Calculated properties

r2SCAN+rVV10 predicts that a (110) superlattice of perovskite SrTiO3 and SrZrO3 (2 and 2 cation planes in turn, stress-free, space group Pc, pseudocubic axes a ≤ b) (remark: not checked against measurements; omits the quantum motion that keeps real SrTiO3 non-polar) has a mean polar off-centring of titanium along the a axis of 0.008 Å, an average polar displacement of Ti along b of 0.008 Å and an avg. Ti polar shift ∥ c of 0.154 Å.
r2SCAN+rVV10 predicts that TiO₂ (anatase, 16 f.u.) with In on 1 of the Ti sites and Cl on 1 of the O sites (stress-free Pm cell, most stable ordering found, in the frame of the ideal anatase cell with a ≤ b) (remark: not checked against measurements; includes local shifts around the defects) has a mean polar off-centring of titanium along the a axis of 0.038 Å, an average polar displacement of Ti along b of 0.000 Å and an avg. Ti polar shift ∥ c of 0.001 Å.
r2SCAN+rVV10 gives a SrTiO₃-based perovskite alloy with 4 Ca on the Sr sublattice and 4 Zr on the Ti sublattice per 8 formula units (one special quasirandom structure, stress-free, space group P1, pseudo-cubic axes ordered a ≤ b ≤ c) (remark: not checked against measurements; the perovskite cell's tilts and polarity may come from its cation order; omits the quantum motion that keeps real SrTiO3 non-polar; includes local shifts around the defects) a mean polar off-centring of titanium along the a axis of 0.017 Å, an average polar displacement of Ti along b of 0.045 Å and an avg. Ti polar shift ∥ c of 0.039 Å.
DFT-LDA gives a coherent, periodic (110) multilayer of perovskite-phase BaTiO₃ and CaTiO₃ (1 and 1 cation planes in turn, stress-free, space group Amm2, pseudocubic axes a ≤ b) (remark: not checked against measurements; functionals give different forms of the perovskite cell) a mean polar off-centring of titanium along the a axis of 0.000 Å, an average polar displacement of Ti along b of 0.259 Å and an avg. Ti polar shift ∥ c of 0.000 Å.
DFT-LDA predicts that a coherent, periodic (001) multilayer of perovskite-phase BaTiO₃ and BaSnO₃ (3 and 1 cation planes in turn, stress-free, space group Amm2, pseudocubic axes a ≤ b) (remark: not checked against measurements; its symmetry isn't settled) has a mean polar off-centring of titanium along the a axis of 0.114 Å, an average polar displacement of Ti along b of 0.114 Å and an avg. Ti polar shift ∥ c of 0.000 Å.
DFT (PBEsol) predicts that anatase TiO₂:Pb,Ta (1 Pb and 2 Ta at Ti sites, 16-formula-unit cell) (space group P1, fully optimized lattice, most stable atomic arrangement found, axes referred to ideal anatase with a ≤ b) (remark: not checked against measurements; includes local shifts around the defects) has a mean polar off-centring of titanium along the a axis of 0.018 Å, an average polar displacement of Ti along b of 0.002 Å and an avg. Ti polar shift ∥ c of 0.002 Å.